## Ru$_5$Si$_3$ (ruthenium silicide) in P6$_3$/mcm, No. 193, neutral H$_\text{i}$, 32-site supercell, μ_Ru at the Ru-rich limit
DFT-PBEsol results
formation enthalpy: -0.22 eV

## Zr$_5$Ge$_3$O in P6$_3$/mcm, No. 193, neutral Vac$_\text{O}$, 36-atom supercell, elemental reference states
DFT (LDA) results
remark: doubtful: it includes the strain energy of another functional's geometry
formation enthalpy: 5.59 eV

## Sr-Mg-Ga-Sn compound Sr$_2$MgGa$_3$Sn$_4$ in P$\bar{4}$m2, No. 115, neutral Sr$_\text{Sn}$ (site 2 of 3), 30-atom supercell, elemental reference states
DFT-PBEsol results
formation enthalpy: 0.16 eV

## K$_2$Mo$_3$As$_3$ (potassium molybdenum arsenide) in P$\bar{6}$m2, No. 187, neutral Mo$_\text{i}$, 32-atom supercell, elemental reference states
MACE-MPA-0 (machine-learned potential) results
formation enthalpy: 2.80 eV

## La-Rh-Zn compound La$_2$Rh$_3$Zn in R$\bar{3}$m, No. 166, neutral H$_\text{i}$, 24-atom supercell, elemental reference states
DFT-r2SCAN results
formation enthalpy: -0.19 eV

## SrLu$_2$O$_4$ (strontium lutetium oxide) in Cmcm, No. 63, neutral Kr$_\text{i}$, 28-atom supercell, elemental reference states
DFT-PBEsol results
formation enthalpy: 6.97 eV

## Sc$_4$AsS$_3$ in I4/mmm, No. 139, neutral Vac$_\text{Sc}$ (next to 1 As and 5 S), 32-atom supercell, elemental reference states
DFT-HSE06 results
remark: doubtful: it includes the strain energy of another functional's geometry
formation enthalpy: 1.13 eV

## AlB$_3$P$_4$ in R3m, No. 160, neutral B$_\text{P}$ (site 3 of 4), 32-atom supercell, elemental reference states
DFT-HSE06 results
remark: doubtful: it includes the strain energy of another functional's geometry
formation enthalpy: 1.48 eV

## HfTa$_2$Si$_2$ (hafnium tantalum silicide) in P4/mbm, No. 127, neutral Si$_\text{Hf}$, 40-atom supercell, elemental reference states
PET-MAD-S 1.6 (machine-learned potential) results
formation enthalpy: 3.08 eV

## HfTi$_5$C$_3$ (hafnium titanium carbide) in C2/m, No. 12, neutral Vac$_\text{C}$ (site 1 of 4), 36-atom supercell, elemental reference states
r2SCAN+D3(BJ)-ATM results
formation enthalpy: 2.61 eV

## Ta-W compound TaW$_2$ in I4/mmm, No. 139, neutral N$_\text{i}$, 27-site supercell, μ_W at the W-rich limit
optB88-vdW results
remark: doubtful: it includes the strain energy of another functional's geometry
formation enthalpy: -0.87 eV

## LiTi$_3$O$_6$ (lithium titanium oxide) in R3, No. 146, neutral Ti$_\text{Li}$, 40-atom supercell, elemental reference states
r2SCAN+rVV10 results
remark: doubtful: it includes the strain energy of another functional's geometry
formation enthalpy: -0.12 eV

## PtGeTe in P213, neutral Te vacancy, 24-atom cell, from the pure elements
SOGGA results
remark: doubtful: it includes the strain energy of another functional's geometry
formation enthalpy: 2.87 eV

## Ti3TaAl8 in Amm2, neutral Ti vacancy (site 1 of 3), 36-atom cell, from the pure elements
SCAN+rVV10 results
remark: doubtful: it includes the strain energy of another functional's geometry
formation enthalpy: 2.02 eV

## La-Co-Sn compound La$_5$CoSn in P4/mmm, No. 123, neutral Sn$_\text{Co}$, 28-atom supercell, elemental reference states
DFT-HSE06 results
remark: doubtful: it includes the strain energy of another functional's geometry
formation enthalpy: -2.01 eV

## VW$_4$CN$_4$ in P3m1, No. 156, neutral W$_\text{V}$, 40-atom supercell, elemental reference states
PET-MAD-S 1.6 (machine-learned potential) results
formation enthalpy: 2.47 eV